Simulation summary

near-interface Si dangling bond (back bonds: 2 N, 1 O) in Si$_4$O$_5$N$_2$ on Si(001), 4.1 Å into the amorphous Si4O5N2 from interface 1, total charge 0, reaction: Si-H + HCl → Si-Cl + H2 by r2SCAN+rVV10 (remark: one path at one site in one model; not checked against measurements) → energy of the initial state relative to the neutral passivated site alone and HCl in the gas 0.10 eV, energy of the transition state relative to the neutral passivated site alone and HCl in the gas 0.74 eV, energy of the final state relative to the neutral passivated site alone and HCl in the gas 0.10 eV, reaction energy from separated reactants to separated products 0.20 eV